dmpd adsorbed on Ru(10-15), dmpd: 2,4-dimethylpentadienyl by rev-vdW-DF2 -> shortest bond from adsorbate C to surface Ru 2.15 Å, longest C-C bond length within the adsorbate 1.51 Å
amorphous hydrogenated silicon carbide (a-SiC:H) containing 42 at.% hydrogen (Si$_{40}$C$_{44}$H$_{60}$ model), one Ne atom, bottleneck of one cell, d(center–nearest atom) = 1.71 Å in the unperturbed host, guest–host d$_{min}$ = 1.93 Å for Ne···H by PBE0-D3(BJ) on r2SCAN+rVV10 geometries (remark: not checked against measurements; the glass is a bond-switching model) -> barrier to permeation (highest point of the easiest path through the glass, relative to the free gas) 0.51 eV, barrier to diffusion (highest point of the easiest path through the glass, relative to the lowest site) 0.52 eV
NaCu4Sb2 (R-3m), r2SCAN structure by r2SCAN+SOC + Boltzmann transport with a constant mean free path (remark: the same calculation in r2SCAN missed its lab check; the mean Hall coefficient's sign depends on the scattering that is assumed; so anisotropic that a polycrystal's value can lie far from the mean; numerically unsure, as it hardly conducts in one direction) -> ordinary weak-field Hall coefficient at 295 K (negative if electron-like) (field along a) 17.4 ×10⁻¹⁰ m³/C, ordinary weak-field Hall coefficient at 295 K (negative if electron-like) (field along c) 5.06 ×10⁻¹⁰ m³/C, ordinary weak-field Hall coefficient at 295 K (negative if electron-like) (averaged over directions) 13.3 ×10⁻¹⁰ m³/C
non-crystalline Ga$_{2}$O$_{3}$, O atom (bonded to 3 Ga; 3.34 Å from the defect) at interstitial H (charge +1; as a hydroxyl; nearest metals Ga at 2.4 Å, Ga at 2.4 Å, Ga at 2.7 Å, Ga at 2.7 Å and Ga at 2.7 Å) by r2SCAN (remark: not checked against measurements; a learned potential made the glass; without the cell's charged background, about 0.2 eV higher per unit of positive charge; with the core hole its sign may differ) -> initial-state O 1s binding-energy shift (relative to its element's mean in the defect-free film) 0.38 eV, initial-state O 1s binding-energy shift (relative to the same atom without the defect) 0.40 eV
wurtzite InN (P63mc), interstitial Si by r2SCAN with HSE06 band edges + a hydrogenic model with r2SCAN's band mass (remark: an unsure finite-size correction; a lower state may be missing; this method missed its lab check) -> transition level above valence band (+1/0) 0.67 eV, transition level below conduction band (+1/0) 0.01 eV
CCHCC adsorbed on Rh(211) by r2SCAN+rVV10//rev-vdW-DF2 (remark: the same calculation in rev-vdW-DF2 missed its lab check; the slab's lower magnetic state isn't used) -> formation energy (against CH4(g) and H2(g)) 5.26 eV
anatase TiO$_{2}$:Ta,N (2 Ta replacing Ti, 2 N replacing O, 8-formula-unit cell), stress-free P2221 structure, lowest-energy arrangement identified, parent anatase axes, a ≤ b by PBEsol (remark: the same calculation in r2SCAN+rVV10 missed its lab check) -> soft-mode frequency along a 221 cm-1, soft-mode frequency along b 221 cm-1, soft-mode frequency along c 328 cm-1, soft-mode share of the ionic permittivity along a 0.33, soft-mode share of the ionic permittivity along b 0.33, soft-mode share of the ionic permittivity along c 0.67
Si(001)-(2×1) surface terminated with hydrogen except at the reaction site, band of the Ge-C stretch of CH3 bonded to Ge (mixed with the motion of the slab's own bonds; one mode per cell) at the reacting site after the step SiH3CH3(g) → SiH3* + CH3* (at the two atoms of one dimer (bare Ge and bare Ge)), in-plane cell area of 2.4 nm² by rev-vdW-DF2 (remark: the product may have lower forms) -> harmonic wavenumber 546 cm-1
amorphous Ga-Zn mixed oxide with a molar Ga-to-Zn ratio of 2:1, Zn atom (neighbours O at 1.95, 1.95, 1.99 and 2.03 Å; nearest metal Ga at 2.93 Å; 2.83 Å from the defect) at interstitial H (charge 0; as H on metal; nearest metals Zn at 1.8 Å, Zn at 1.9 Å, Zn at 2.8 Å, Zn at 3.1 Å and Ga at 3.3 Å) by LAK on r2SCAN geometries (remark: a learned potential made the glass; this form is never the stable one in HSE06) -> net s spin on the atom (in its PAW sphere) -0.001 electrons, net p spin on the atom (in its PAW sphere) -0.001 electrons, net d spin on the atom (in its PAW sphere) 0.001 electrons
a-InGaZnO$_{4}$ (cooling rate 3 K/ps), Ga atom (bonded to 4 O; 3.66 Å from the defect) at an O vacancy holding one H (charge -1; as H on metal; the missing O was bonded to 2 Ga and 1 Zn; nearest metals Ga at 1.6 Å, Zn at 1.7 Å, Ga at 2.1 Å, Ga at 3.1 Å and Zn at 3.5 Å) by r2SCAN (remark: such values missed their lab check; a learned potential made the glass; it may ionize in a larger cell; metals trap two of the electrons, and in HSE06 such forms are almost never as stable as charge +1) -> quadrupole coupling C_Q of ⁷¹Ga -19.4 MHz, field-gradient asymmetry η 0.47
amorphous gallium zinc oxide (Ga:Zn = 1:1 in atomic ratio) with interstitial hydrogen, simulation cell of 162 atoms, sample ID 1 by HSE06 (relaxed in HSE06) + transition-state theory with r2SCAN prefactors (remark: a learned potential made the glass; the activation energy is too high, to judge by measurements) -> log10 of the defect's diffusivity in cm²/s (charge +1, at 100 °C) -18.0, log10 of the defect's diffusivity in cm²/s (charge +1, at 200 °C) -14.3, log10 of the defect's diffusivity in cm²/s (charge +1, at 300 °C) -11.9, log10 of the defect's diffusivity in cm²/s (charge +1, at 400 °C) -10.2
a-In–Ga–Zn–O with cation ratio In:Ga:Zn = 2:2:1, O atom (bonded to 2 In and 1 Zn; 3.34 Å from the defect) at interstitial H (charge -1; as H on metal; nearest metals In at 1.7 Å, In at 3.1 Å, In at 3.2 Å, Ga at 3.4 Å and Ga at 3.5 Å) by HSE06 on r2SCAN geometries (remark: such values missed their lab check; a learned potential made the glass; usually not the lowest form at this charge; includes a lasting rearrangement of the glass) -> quadrupole coupling C_Q of ¹⁷O 5.18 MHz
6-atom Ni nanocluster on ML h-BN, most stable configuration found, no reaction with the surface by rev-vdW-DF2 (remark: the same calculation in r2SCAN+rVV10 missed its lab check; the program warned about an electronic state; a cluster changed between flat and heaped in this method; the flat form isn't level) -> binding energy per atom against free atoms (positive if bound) 2.82 eV
the reaction MoI4* + SiCl3* → MoI3* + SiCl3I* on Si-terminated hexagonal MoSi2(10-11) by r2SCAN+rVV10//rev-vdW-DF2 (remark: this method puts whole depositions too far uphill; the surface itself rearranges) -> reaction energy (each species adsorbed separately) 0.49 eV
HfO$_{2}$/SiO$_{2}$ bilayer on (110) silicon, Hf atom (bonded to 5 O at 1.91 to 2.16 Å; 1.8 Å into the amorphous HfO2 from the SiO2/HfO2 interface nearest the channel's lower face) in a stack by r2SCAN ΔSCF on HSE06 geometries (remark: atoms' shifts narrowly missed their lab check; one small model of the interface; a final state kept from drawing electrons into an empty level; the frozen core made Hf's shifts 21% too large in test molecules) -> core-level Hf 4f binding-energy shift (relative to the mean line inside the amorphous HfO2) 0.77 eV
decomposition of chemisorbed or physisorbed CH$_{3}$CCHCCH to surface-bound CH$_{2}$CCHCCH and H on Al/Ir-terminated IrAl(110) by harmonic transition-state theory on RPBE//rev-vdW-DF2 -> log10 of the forward rate constant in s⁻¹ (200 °C) 1.7, log10 of the forward rate constant in s⁻¹ (300 °C) 3.4, log10 of the forward rate constant in s⁻¹ (400 °C) 4.7, log10 of the backward rate constant in s⁻¹ (300 °C, per site at unit coverages) 5.4
bare C54-TiSi2(001) versus amorphous SiO2 with 4.1 OH per nm², initial uptake of HfCl4 after the inhibitor bis(dimethylamino)dimethylsilane (100 Pa; a layer with a one-molecule gap in each cell wherever it stays), precursor at 10 Pa by transition-state theory on rev-vdW-DF2//r2SCAN+rVV10 (no better than guessing on published processes) (remark: this method missed its lab check on sticking probabilities; first steps on ideal surfaces, not a film's selectivity; one patch of a glass that a learned potential made; the slab has a lower form; this approach missed its lab check on selectivity; uptake on SiO2 may be too high; uptake on TiSi2(001) may be too high) -> log10 of the uptake rate on TiSi2(001) over that on SiO2 (150 °C) 2.3, log10 of the uptake rate on TiSi2(001) over that on SiO2 (250 °C) 2.8
Sc,Nb co-doped antipolar orthorhombic Pbca Hf$_{0.5}$Zr$_{0.5}$O$_{2}$ with 12.5% Sc and 12.5% Nb on the cation sites, fully relaxed Hf$_{12}$Zr$_{12}$Sc$_{4}$Nb$_{4}$O$_{64}$ supercell, one special quasi-random structure by LDA (remark: not checked against measurements) -> energy relative to the polar Pca21 phase -15.8 meV per formula unit
180° DW on (11-20) in wurtzite-type AlN, armchair domain wall between opposite polarities, +3% biaxial strain transverse to the polar axis by r2SCAN+rVV10 (remark: not checked against measurements) -> wall energy 254.3 mJ/m², barrier for the whole wall to move one step 221.6 mJ/m², field that removes the barrier for the whole wall to move at 0 K 20 MV/cm, change in polarization across the wall 241.7 μC/cm²
H⁺ elimination from RhH(PF$_{3}$)$_{2}$⁺ in vacuum to yield Rh(PF$_{3}$)$_{2}$ by ωB97M-V//ωB97X-D3(BJ) (remark: not checked against measurements) -> dissociation energy at 0 K 8.32 eV
tetragonal (P42/nmc) ZrO2 with Mg on 3.12% of the cation sites and compensating vacancies on 1.56% of the O sites, stress-free, one quasi-random Zr31MgO63 cell by HSE06 on r2SCAN+rVV10 geometries (remark: not checked against measurements) -> theoretical band gap (counting any defect levels) 5.62 eV
gas-phase reaction Si(NHMe)(NMe2)3 → Si(NMe2)3 + NHMe by ωB97M(2)//PBE0-D3(BJ) (remark: not checked against measurements) -> bond dissociation enthalpy at 298 K 442.8 kJ/mol
an isolated pair of neutral Mg and Ca atoms, lowest electronic state found, head-on collision, by centre-of-mass energy by scalar-relativistic CCSD(T) (remark: not checked against measurements) -> distance of closest approach (at 30 eV) 1.261 Å, distance of closest approach (at 100 eV) 0.914 Å, distance of closest approach (at 300 eV) 0.629 Å, distance of closest approach (at 1000 eV) 0.4179 Å, distance of closest approach (at 3000 eV) 0.2556 Å
gas-phase reaction InMe3 → InMe2 + Me by CCSD(T)//PBE0-D3(BJ) (remark: not checked against measurements) -> bond dissociation enthalpy at 298 K 265.6 kJ/mol